Calculated properties

compound, space group, case, theory, remark, result, observed
intermetallic LaNi₄Pb, F4̄3m, (111) face, r2SCAN+rVV10, -, surface energy per unit area 1.49 J m-2, -
Li2TeO4, C2/c, -, DFT (r2SCAN), -, formation energy per atom -1.68 eV per atom, -
intermetallic Pt₂AuGa, P4/mmm, -, DFT (r2SCAN), -, magnetic moment 0.00 μB/atom, -
intermetallic CaRu₂Be₃, P6/mmm, (101̄0) face, DFT (r2SCAN), -, E_vac − EF 2.54 eV, -
lithium barium thorium germanide (Li₂BaTh₃Ge₄), R3̄m, (0001) face, DFT (r2SCAN), -, surface energy per unit area 0.70 J m-2, -
Nd2O2(CO3), Cmcm, -, "a learned potential, on slabs that it relaxed and DFT didn't", -, "⟨γ⟩_Wulff (MLIP-relaxed slabs, not DFT-relaxed) 0.87 J m-2; surface area share of the dominant form in the equilibrium morphology (slabs relaxed by ML potential, not DFT) 57 %; flatness of the equilibrium crystal shape from slabs relaxed with a machine-learning potential rather than DFT 1.3; equilibrium morphology elongation (slabs optimised with an ML potential, not with DFT) 1.27; equilibrium morphology sphericity (slabs optimised by ML potential, not by DFT) 0.86", -
zinc gallium hafnium nitride (ZnGa₂HfN₄), P3m1, -, hybrid DFT (HSE06), -, theoretical band gap 3.12 eV, -
ZrSiTe, Cmcm, (010) surface, DFT (PBE), -, E_vac − EF 4.73 eV, -
"Pd3Rh/Pt(111) at −1.5% strain, 200 °C", -, -, VASP (RPBE), -, d-band centre (εd) -1.74 eV; minimum exchange energy with the second layer -0.39 eV; adsorption energy of CO -1.88 eV; νM–CO (atop) 520 cm⁻¹; stretching frequency ν(C–O) for top-site CO 2030 cm⁻¹, -
GaTeCl, Pnnm, -, r2SCAN+rVV10, -, ρ 4.49 g/cc; formation energy ΔEcp relative to the most competing phases -53 meV/atom; atomisation energy per atom 3.16 eV per atom, GaTeCl (phase not stated): density 4.17 g/cm³
YTh₃O₄Te₄, P4mm, treated as non-magnetic, DFT (r2SCAN), -, ρ 8.39 g/cc; atomisation energy per atom 6.34 eV per atom; electronic DOS g(EF) 0.385 per eV per atom, -
B2 ScCu, Pm3̄m, (211) face, DFT (r2SCAN), -, surface energy per unit area 1.57 J m-2, -
AcAuAl, Pnma, -, DFT (r2SCAN), -, atomic volume 25.1 Å3/atom, -
Sm2Hf2O7, Fd-3m, (331) surface, DFT (r2SCAN), -, surface energy per unit area 1.38 J m-2, -
"GaN: GaN with 1 C, 1 Mg and 1 H added, and 2 Ga removed, in charge state +1, structure aae839", -, -, our DFT code (PBEsol), -, ΔE vs. initial structure -1.63 eV, -
iron ruthenium silicide (FeRu₄Si₅), R3̄m, (101̄10) face, RPBE, -, RPBE adsorption energy of H -0.12 eV; ΔE_ads(CH₃) at the RPBE level 1.01 eV; RPBE adsorption energy of H relative to that of CH₃ -1.12 eV, -
ZrNF, P4/nmm, -, r2SCAN+rVV10, -, ρ 5.26 g/cc; formation energy ΔEcp relative to the most competing phases 86 meV/atom; atomisation energy per atom 6.69 eV per atom, -
half-Heusler LuPtBi, F4̄3m, (111) face, r2SCAN+rVV10, -, surface energy per unit area 1.52 J m-2, -
intermetallic RbLaPt₄, P3̄m1, -, r2SCAN+rVV10, -, ρ 13.71 g/cc; formation energy ΔEcp relative to the most competing phases 105 meV/atom; atomisation energy per atom 5.56 eV per atom; electronic DOS g(EF) 0.39 per eV per atom, -
PbTi2SnO6, R3, -, hybrid DFT (HSE06), -, theoretical band gap 2.44 eV, -
rubidium cadmium arsenide (RbCdAs), P6₃/mmc, -, DFT (r2SCAN), -, atomic volume 32.3 Å3/atom, -
chalcopyrite CuBSe₂, -, "V_Se (q = 0) center, Se-rich chemical potentials", DFT (r2SCAN), -, E_f 2.70 eV, -
B₄AsP₃, P4̄3m, (111) face, DFT (r2SCAN), may be polar, surface energy per unit area 2.52 J m-2, -
Sr₉Sb₂Se₆, P3̄1m, -, r2SCAN+rVV10, -, ρ 4.25 g/cc; formation energy ΔEcp relative to the most competing phases 87 meV/atom; atomisation energy per atom 4.28 eV per atom, -
n = 2 Ruddlesden–Popper Sr₃Ti₂O₇, -, -, DFT (r2SCAN), -, theoretical smallest valence-to-conduction band separation at the same k-point 2.62 eV, -
Hf2NS2, R-3m, -, DFT (r2SCAN), -, atomic volume 17.7 Å3/atom, -
As₂TeS₂, P2₁/c, Hᵢ center, "the study of a defect (r2SCAN+rVV10, against HSE06's band edges)", -, mid-gap defect formation energy in the most favourable chemical-potential limit 1.37 eV, -
"MoS2: monolayer MoS2 with 2 Mo and 1 Pd added, structure 354751", -, -, our DFT code (PBEsol), -, ΔE vs. initial structure -3.05 eV, -
sodium barium silver hydride (Na₂BaAgH₅), I4/mcm, "ion: H, by: vacancy, directions: 1", "r2SCAN (on a learned potential's structures, which DFT didn't relax again where its forces were small, with any size correction from that potential's own relaxations)", -, migration barrier for vacancy-mediated H diffusion 0.25 eV, -
rhodium platinum germanide (RhPtGe), Pnma, -, DFT (r2SCAN), -, ρ 12.93 g/cc; formation energy ΔEcp relative to the most competing phases -58 meV/atom; atomisation energy per atom 5.51 eV per atom; electronic DOS g(EF) 0.35 per eV per atom, -
CsNO₂, Cmcm, (100) face, r2SCAN+rVV10, -, ionization potential (IP) 4.34 eV, -
YNbN₂Cl₂, I4mm, -, r2SCAN+D4, -, formation energy per atom -1.84 eV per atom, -